Calculated properties

BaMgO2 (Pnma) by rigid-ion Morse (force field) -> bulk modulus B0 80 GPa
Pb2FeNbO6 (Amm2), neutral O_i defect, supercell of 30 atoms by PBEsol+DMFT (remark: not the ground state) -> maximum long-time d-shell magnetic moment in the paramagnetic phase 4.282 Bohr magnetons, max. instantaneous d moment 4.370 Bohr magnetons
CoFCl (P21/m), two-dimensional structure, 2 monolayers by LDA+U -> maximum atom-resolved spin moment 2.521 Bohr magnetons
1T-HfTe2 (P-3m1), Sc_Hf defect, 1 out of 9 by r2SCAN+D3(BJ) (remark: doubtful) -> electronic density of states near the Fermi level (within about 0.4 eV) 0.179 states/eV per atom
Ga2S2Se (I41md), neutral v_Ga defect, supercell of 40 atoms by evGW0@r2SCAN -> theoretical largest gap near EF 2.258 eV, theoretical electronic gap between occupied and empty levels 2.258 eV
Ag2CdSnS3Se (Cm) by PET-OMat-S+D3(BJ) (machine-learned potential) -> volume per atom 24.9 Å3/atom
A15 V3Pt (Pm-3n), Ru_V defect, 1 out of 24 by DFT (r2SCAN) -> energy of substitution 0.15 eV
YScSe2 (P-3m1), neutral Sc_Se defect, supercell of 36 atoms by optB88-vdW -> electronic density of states near the Fermi level (within about 0.4 eV) 0.749 states/eV per atom
Y4Si3GeO14 (P21) by DFT (r2SCAN) -> hole conductivity effective mass (directional harmonic mean) 3.063 m₀, G_VRH 67.24 GPa, E_Hill 176.2 GPa, formation energy referenced to the P43212 phases of Y2Ge2O7 and Y2Si2O7 2.089 meV atom⁻¹, Poisson's ratio νH in the Hill approximation 0.310, speed of sound (longitudinal, polycrystalline) 7.380 km s⁻¹
Ti2WGe2 (P4/mbm) by PET-OMat-S (machine-learned potential) -> frequency of the lowest Γ-point optical mode (negative values denote imaginary frequencies) 86.48 cm-1
Ti6SiC2N2 (C2/m) by DFT-PBEsol (remark: doubtful: the cell and its end members may not have kept one structure) -> formation energy referenced to the C2/m phases of Ti6C3N2 and Ti6Si3N2 176.9 meV atom⁻¹
Cu2FeAlO4 (10-10) surface (P-3m1), 4.9 Å thick by PET-OMat-S (machine-learned potential) -> E_surf 0.75 J/m2
Y2Sc2BBr5 (C2/m) by rMS-RPBEl -> electronic density of states near the Fermi level (within about 0.4 eV) 0.384 states/eV per atom
Zr3O (P6322), Pb_Zr defect, 1 out of 18 by DFT-PBEsol -> energy of substitution 0.95 eV
HfCuGe2 (P4/nmm), (100) surface, 9.4 Å film by r2SCAN+SOC -> electronic density of states near the Fermi level (within about 0.2 eV) 0.470 states/eV per atom
HfTi2Ga2 (100) surface (P4/mbm), 3.6 Å thick by SG4 (remark: doubtful: it includes the strain energy of another functional's geometry) -> E_surf 2.31 J/m2